Computed values

Crystal; Space group; System; observed; Theory; Remark; Result
IrK4LiSn9; I4mm, tetragonal; -; -; r2SCAN+rVV10; -; "mass density 4.53 g/cm³; energy relative to competing phases 62 meV atom⁻¹; cohesive energy E_c 3.21 eV atom⁻¹"
Ca3Fe12MnO48Ti16; Fmm2, orthorhombic; -; -; r2SCAN+U; the magnetic order is undecided; net magnetization 0.34 μ_B/atom
CoNi3Pt2; C2/m, monoclinic; -; -; r²SCAN; -; heat of formation -0.02 eV atom⁻¹
OTi2W; P63/mmc, hexagonal; -; -; a learned potential, on a structure that the potential relaxed and DFT didn't; -; "V_MLIP (MLIP-relaxed geometry, not DFT-relaxed) 13.01 Å³ per atom; energy of formation ΔE_f from a machine-learned interatomic potential at the geometry optimized with that potential rather than DFT -1.292 eV atom⁻¹; MLP-predicted formation energy with respect to competing phases for a structure relaxed by the MLP only, without DFT 178 meV atom⁻¹"
Ga2MgP4Si; Pmn21, orthorhombic; -; -; G0W0 from r2SCAN; -; calculated E_g,dir − E_g (G0W0, no excitonic effects) 0.00 eV
Be4N4Zr; Cmcm, orthorhombic; -; -; r²SCAN; -; mean atomic volume 8.3 Å³ per atom
Ga2O3; R-3m, rhombohedral; -; Ga2O3 (C2/m): band gap = 4.8 eV (approximate); DD-r2SCANH with spin-orbit coupling; -; calculated E_gap 3.66 eV
HO2Tl; Pmn21, orthorhombic; (120) surface; -; r2SCAN+rVV10; -; surface energy σ 0.86 J/m^2
Bi3OTe3; P63/m, hexagonal; (0001) surface; -; r2SCAN+rVV10; -; surface energy σ 0.32 J/m^2
ordered Ba0.5Sr4.5Be2TiN6; P4/nmm, tetragonal; -; -; HSE; -; calculated E_gap 1.58 eV
VAl4; Cm; -; -; r²SCAN; -; "mass density 3.41 g/cm³; energy relative to competing phases 95 meV atom⁻¹; cohesive energy E_c 3.98 eV atom⁻¹; DOS at the Fermi level 0.39 per eV per atom"
Hf3Li2N4; R-3m, rhombohedral; -; -; GGA-PBEsol; -; mean atomic volume 10.5 Å³ per atom
Ge7HgO48V16; P-1, triclinic; -; -; r2SCAN+U; -; heat of formation -2.17 eV atom⁻¹
LaAc2GaN3; R-3m; -; -; r²SCAN; -; "specific surface energy of the easiest face in its most favourable termination 0.46 J/m^2; work function of the most stable termination of the lowest-energy surface 1.56 eV"
Ag2HgSiS4; Pc; -; -; the study of doping limits (r2SCAN, against HSE06's band edges); -; "E_F − E_V at the p-type doping limit 0.46 eV; n-type dopability limit below the conduction-band minimum (CBM) 0.69 eV; lower of the two doping limits, each measured into the gap from its band edge 0.46 eV"
O6VY3; R-3, rhombohedral; -; -; r2SCAN+U; -; "mass density 5.05 g/cm³; energy relative to competing phases 22 meV atom⁻¹"
AuBa4BiGa6S6Se10; Pm, monoclinic; -; -; r²SCAN; -; "mass density 4.84 g/cm³; energy relative to competing phases 80 meV atom⁻¹; cohesive energy E_c 3.79 eV atom⁻¹"
ordered Sn0.75Ge0.25O2; C2/c, monoclinic; (22-1) surface; -; r²SCAN; -; surface energy σ 1.47 J/m^2
Y4O3I4; Pmm2; -; -; rev-vdW-DF2; -; net magnetization 0.00 μ_B/atom
Ni3IrO4; Pm-3m; -; -; r²SCAN; -; mean atomic volume 9.8 Å³ per atom
Cu2GeO3; Cc, monoclinic; -; -; HSE; -; calculated lowest direct bandgap 1.70 eV
MoN3TiV; R3, rhombohedral; (21-31) surface; -; r²SCAN; -; surface energy σ 3.18 J/m^2
Ac4Be3O9; P21; -; -; r²SCAN; -; "stabilisation energy of the self-trapped hole relative to the delocalised hole 0.90 eV; single-particle level of the hole polaron measured from the VBM 2.41 eV; depth of the small hole polaron state localised on oxygen 2.41 eV"
Pd3Cu2Au4Sn; R-3m; (10-11) surface; -; r2SCAN+rVV10; -; vacuum work function 4.74 eV
trirutile LiO6TaW; -; -; -; HSE; -; calculated lowest direct bandgap 4.55 eV
Bi4La2O9; P1, triclinic; -; -; r²SCAN; -; "mass density 7.58 g/cm³; energy relative to competing phases 42 meV atom⁻¹; cohesive energy E_c 4.94 eV atom⁻¹"
Ge2Sn; Imma, orthorhombic; (001) surface; -; r²SCAN; -; surface energy σ 0.73 J/m^2
F5KMg2O2Sr2; I4/mmm, tetragonal; -; -; r2SCAN+rVV10; -; "mass density 4.13 g/cm³; energy relative to competing phases 112 meV atom⁻¹; cohesive energy E_c 5.08 eV atom⁻¹"
CoFe3Sc2; Cmcm, orthorhombic; (112) surface; -; r²SCAN; -; vacuum work function 3.38 eV
Cl16Li12Si; I-43m, cubic; face: (1 0 0); -; r²SCAN; -; "ECS flatness 1; equilibrium crystal shape (ECS) elongation 1"
AsGeSi11; Cm, monoclinic; P_Si; -; a hydrogen-like model (on r2SCAN's band mass); a hydrogen-like estimate; "donor transition level of the dopant below the conduction-band minimum 0.04 eV; min(E_T − E_V, E_C − E_T) for the deepest defect level 0.04 eV"
Si3Tc23Ti3; R3m, rhombohedral; -; -; r²SCAN; -; "elastic shear modulus 84 GPa; Young's modulus 228 GPa"